Simulation summary

When nickel(II) sulfide(001) (#225) (14.0 Å slab) is calculated with DFT (LDA) (remark: doubtful: it includes the strain energy of another functional's geometry), the surface formation energy is 0.64 J/m^2.
When tetragonal cesium superoxide(100) (#139) (11.2 Å slab) is calculated with DFT-PBE, the surface formation energy is 0.19 J/m^2.
We ran vdW-DF on eta-AuSn4(010) (#68) (11.8 Å slab) and found that its surface formation energy is 0.38 J/m^2.
When BeZn2SSe2(11-20) (#156) (7.6 Å slab) is calculated with DFT-r2SCAN, the surface formation energy is 0.31 J/m^2.
When the (001) surface of HfZrO4 (P21) (15.6 Å film) is calculated with WC (remark: doubtful: it includes the strain energy of another functional's geometry), the surface formation energy is 2.36 J/m^2.
When Pt3Pd2(100) (#12) (8.0 Å slab) is calculated with DFT-PBEsol, the surface formation energy is 1.89 J/m^2.
When WRu(11-20) (#166) (8.3 Å slab) is calculated with DFT-PBEsol, the surface formation energy is 3.04 J/m^2.
We ran DFT-PBE on NiCuAl(010) (#44) (8.3 Å slab) and found that its surface formation energy is 1.81 J/m^2.
We ran MACE-MPA-0 (machine-learned potential) on Sc2InN3(100) (#12) (6.8 Å slab) and found that its surface formation energy is 1.01 J/m^2.
When rock salt silver chloride(001) (10.9 Å slab) is calculated with WC (remark: doubtful: it includes the strain energy of another functional's geometry), the surface formation energy is 0.19 J/m^2.
When the (100) surface of KH2N (P42/ncm) (12.4 Å film) is calculated with PET-OMat-S+D3(BJ) (machine-learned potential), the surface formation energy is 0.20 J/m^2.
We ran DFT (LDA) on niobium phosphide(110) (#109) (4.7 Å slab) (remark: doubtful: it includes the strain energy of another functional's geometry) and found that its surface formation energy is 2.44 J/m^2.
When PdNi(10-10) (#166) (5.4 Å slab) is calculated with DFT-PBEsol, the surface formation energy is 2.06 J/m^2.
We ran PET-OMAD-S (machine-learned potential) on Y2ScInN4(11-20) (#166) (8.5 Å slab) and found that its surface formation energy is 2.21 J/m^2.
We ran r2SCAN+D3(BJ)-ATM on Al5GaAs6(10-10) (#157) (18.2 Å slab) (remark: doubtful: it includes the strain energy of another functional's geometry) and found that its surface formation energy is 0.90 J/m^2.
When InGaS3(110) (#12) (11.0 Å slab) is calculated with DFT (LDA) (remark: doubtful: it includes the strain energy of another functional's geometry), the surface formation energy is 0.81 J/m^2.
When the (100) face of lautite (CuAsS) (#62) (22.9 Å slab) is calculated with DFT-PBEsol (remark: doubtful: it includes the strain energy of another functional's geometry), the surface formation energy is 0.54 J/m^2.
We ran DFT-PBE on the (100) surface of Ga3PAs2 (Imm2) (3.9 Å film) (remark: doubtful: it includes the strain energy of another functional's geometry) and found that its surface formation energy is 0.51 J/m^2.
When In2GaAs2Sb(010) (#8) (8.6 Å slab) is calculated with DFT-PBEsol, the surface formation energy is 0.49 J/m^2.
We ran DFT-PBE on VGe2Sb(11-20) (#160) (3.6 Å slab) (remark: doubtful: it includes the strain energy of another functional's geometry) and found that its surface formation energy is 0.62 J/m^2.
When Rb4PCl(100) (#31) (10.7 Å slab) is calculated with DFT-PBEsol, the surface formation energy is 0.20 J/m^2.
When rock salt barium selenide(001) (#225) (13.3 Å slab) is calculated with DFT-r2SCAN, the surface formation energy is 0.34 J/m^2.
When TiZrN2(110) (#123) (11.0 Å slab) is calculated with r2SCAN+SOC (remark: doubtful: it includes the strain energy of another functional's geometry), the surface formation energy is 1.45 J/m^2.
When RhCo4(010) (#71) (7.0 Å slab) is calculated with DFT-PBEsol, the surface formation energy is 2.78 J/m^2.
We ran DFT (LDA) on Cd2Zn3S3Se2(11-20) (#160) (4.0 Å slab) (remark: doubtful: it includes the strain energy of another functional's geometry) and found that its surface formation energy is 0.43 J/m^2.
When MoGeSi(100) (#107) (6.6 Å slab) is calculated with PET-OMat-S (machine-learned potential), the surface formation energy is 2.11 J/m^2.
We ran DFT-PBEsol on HfMoCN(11-20) (#156) (7.4 Å slab) and found that its surface formation energy is 2.90 J/m^2.
When the (11-20) surface of ZrMoCN (P3m1) (7.5 Å film) is calculated with PET-OMat-S (machine-learned potential), the surface formation energy is 2.25 J/m^2.
When the (110) surface of Hg2SeTe (Pmc21) (7.7 Å film) is calculated with DFT-PBE (remark: doubtful: it includes the strain energy of another functional's geometry), the surface formation energy is 0.13 J/m^2.
We ran DFT-PBEsol on chalcopyrite copper aluminum diselenide(110) (7.9 Å slab) and found that its surface formation energy is 0.46 J/m^2.
We ran DFT (LDA) on the (100) surface of Ni3Fe (I4/mmm) (5.3 Å film) and found that its surface formation energy is 3.37 J/m^2.
We ran MACE-MPA-0 (machine-learned potential) on TaCu(11-20) (#166) (5.6 Å slab) and found that its surface formation energy is 1.84 J/m^2.